Calculated properties

[r2SCAN+rVV10] monoclinic NaLiSnAs2 in C2/m, No. 12: electron occupation of the 5s subshell per tin atom = 1.3, VBM-referenced center of mass of the occupied Sn 5s partial DOS = -7.81 eV, electron occupation of the 5p subshell per tin atom = 2.3, electron occupation of the 4s subshell per arsenic atom = 1.7, VBM-referenced center of mass of the occupied As 4s partial DOS = -10.19 eV, electron occupation of the 4p subshell per arsenic atom = 4.1
[r2SCAN+U] FeGaRuO6 in P-31c: PDOS(EF) of iron 3d orbitals per eV per atom of Fe = 0.061, PDOS(EF) of gallium 4s orbitals per eV per atom of Ga = 0.011, PDOS(EF) of gallium 4p orbitals per eV per atom of Ga = 0.012, PDOS(EF) of ruthenium 4d orbitals per eV per atom of Ru = 0.68, PDOS(EF) of oxygen 2p orbitals per eV per atom of O = 0.23
[r2SCAN meta-GGA] monoclinic CaMg2F6 in C2/m, No. 12: first-neighbor distance r(Mg–F) = 1.94 Å, first-neighbor distance r(Ca–F) = 2.26 Å
[r2SCAN+rVV10] monoclinic C11H9N5O8 in Cc, No. 9: ⟨q_Bader⟩(C) = 0.38 e, ⟨q_Bader⟩(H) = 0.33 e, ⟨q_Bader⟩(O) = -0.68 e, ⟨q_Bader⟩(N) = -0.34 e
[r2SCAN+rVV10] triclinic Hg3Bi4Sb2 in P-1, No. 2: 11 component of the elastic stiffness tensor in Voigt notation = 64.4 GPa, 12 component of the elastic stiffness tensor in Voigt notation = 5.5 GPa, 13 component of the elastic stiffness tensor in Voigt notation = 3.3 GPa, 22 component of the elastic stiffness tensor in Voigt notation = 70.4 GPa, 23 component of the elastic stiffness tensor in Voigt notation = 20.4 GPa, 33 component of the elastic stiffness tensor in Voigt notation = 49.5 GPa
[r2SCAN+rVV10] Gd2SiCl2 in P-3m1: conduction-band effective mass = 0.33 m0
[r2SCAN meta-GGA] tetragonal ScMgZr2 in P4mm, No. 99: σ_abs/V for a small spherical nanoparticle in water at λ = 400–700 nm = 17 μm²/μm³, σ_abs/V for a small spherical nanoparticle in water at λ = 700–1350 nm = 4.4 μm²/μm³
[r2SCAN meta-GGA] tetragonal Sr2Pt3AuGa4 in P-4m2, No. 115: principal component of the electric field gradient at the strontium site = 1.41 ×10²¹ V/m², ηQ(Sr) = 0.39, Sr NQCC (absolute value) = 10.4 MHz, highest NQR transition frequency for Sr = 1.71 MHz
[r2SCAN + spin-orbit coupling] tetragonal BaSnTe2 in P4/mmm, No. 123: valence-band spin-splitting energy = 0.00 meV, valence-band spin-splitting constant = 0.00 eV Å, split-off gap in the conduction band = 0.43 eV, conduction-electron spin splitting = 0.00 meV, CB spin-splitting coefficient α = 0.00 eV Å
[r2SCAN+U] monoclinic MnOF in Pm, No. 6: V/N = 11.2 Å³ per atom
[r2SCAN meta-GGA] hexagonal CaPtGa in P6_3/mmc, No. 194: interband ε2 at 3 eV = 6.2, interband ε2 at 5 eV = 5.5
[r2SCAN meta-GGA] orthorhombic Sc5CAs2 in Pbam, No. 55: ⟨q_Bader⟩(Sc) = 1.34 e, ⟨q_Bader⟩(C) = -2.48 e, ⟨q_Bader⟩(As) = -2.10 e